Computed values

r²SCAN with HSE06 band edges predicts that Mn on Zn's site in BaZn3V2O8(OH)2 in R-3m (in the growth that favours it most) (remark: further charges may be stable; By its imaginary polar vibration the perfect crystal would distort at 0 K, and these numbers are for the undistorted form) has a formation energy with the Fermi level at midgap of -0.05 eV. r²SCAN with HSE06 band edges gives a Mg substitutional on In in In2O7Ti2 in No. 12 (at the chemical potential limit most favorable to the defect) a formation energy with the Fermi level at midgap of 0.81 eV. r²SCAN with HSE06 band edges predicts that an Al substitutional on Ti in Lu2O11Ti4 in No. 15 (8f site at (0.03, 0.48, 0.4), most favorable growth conditions for the defect) has a formation energy with the Fermi level at midgap of 0.76 eV. r²SCAN with HSE06 band edges predicts that a W substitutional on Sb in LaO6PdSb in No. 149 (chemical potentials set by the host's decomposition products) has a formation energy with the Fermi level at midgap of 0.66 eV. r²SCAN with HSE06 band edges predicts that a W substitutional on Ta in Ag2O11Ta4 in No. 167 (6b position, fractional coordinates 0, 0, 0, equilibrated with the material's decomposition products) has a formation energy with the Fermi level at midgap of 0.75 eV. r²SCAN with HSE06 band edges predicts that a La substitutional on Ba in BaO9Te4 in No. 15 (at the chemical potential limit most favorable to the defect) has a formation energy with the Fermi level at midgap of 0.63 eV. r²SCAN with HSE06 band edges gives an Al substitutional on Zn in BaO3Zn2 in No. 71 (at the chemical potential limit most favorable to the defect) (remark: further charges may be stable) a formation energy with the Fermi level at midgap of -0.18 eV. r²SCAN with HSE06 band edges gives Ba on Y's site in cubic Y2O3 in Ia-3 (site 8a at 0 0 0, in the growth that favours it most) (remark: further charges may be stable) a formation energy with the Fermi level at midgap of 0.67 eV.